Cs2Pt5GaP2 (P4/mmm), (001) surface | r2SCAN+rVV10 | surface energy: 0.14 J/m²
Ba2Rh5B4 (Fddd), (115) facet | r²SCAN | surface energy: 1.21 J/m²